a-Ga-Zn-O (cation ratio Ga:Zn = 2:1), H atom (neighbours Ga at 1.65 Å (which has 4 O), Zn at 1.68 Å (3 O); nearest O at 2.63 and 2.65 Å) at an O vacancy holding two H (charge +2; as one H on metal and a hydroxyl; the missing O was bonded to 2 Ga and 1 Zn; nearest metals Zn at 1.7 Å, Ga at 1.8 Å, Ga at 3.1 Å, Ga at 3.3 Å and Ga at 3.3 Å) / DFT-r2SCAN (remark: such values missed their lab check, which had only other elements; a learned potential made the glass; includes a lasting rearrangement of the glass) / quadrupole coupling C_Q of ²H 0.082 MHz / field-gradient asymmetry η 0.28
alpha-aluminium oxide, Rh_Al, charge -2, spin 1, about C3 symmetry, nucleus: O with 4 Al at 1.80 to 2.08 Å, 4.25 Å from the atom with the most spin, mean of 3 alike / r2SCAN on HSE06 geometries (remark: the sign means little, as η is near 1) / quadrupole coupling eQVzz/h of ¹⁷O -2.15 MHz
Hf(NH2)Cp adsorbed on Hf/N-terminated HfN(100) / r2SCAN+rVV10//rev-vdW-DF2 (remark: the same calculation in rev-vdW-DF2 missed its lab check) / formation energy (against Hf(s), CH4(g), NH3(g) and H2(g)) 3.16 eV
S_N at an interfacial N dangling bond with three Ga back-bonds in SiO₂ on the polar faces of GaN, 1.1 Å deep in GaN, interface 2, N-face (0001̄) GaN/SiO₂ / DFT-HSE06 (remark: one site in one model) / net spin moment (charge state 0) 0.00 μB / length of the S atom's shortest bond, to Ga (charge state 0) 2.191 Å / intrinsic atomic orbital (IAO) charge of the S atom (charge state 0) -0.14 e